Crystal & Space group & Case & Theory & Remark & Highest Γ-point phonon frequency [1/cm] \\
\hline
LiSrGaP2 & I-4m2 & +2% uniaxial strain along [110] & SevenNet-l3i5 (machine-learned potential) & without LO-TO splitting & 421 \\
Ru3Nb2Ta & P4/mmm & - & DFT-PBE & without LO-TO splitting & 206 \\
Ge2ScSb3Se8 & C222 & - & MACE-MPA-0 (machine-learned potential) & without LO-TO splitting & 181 \\
CdPt2Ca & Fm-3m & - & AM05 & without LO-TO splitting & 236 \\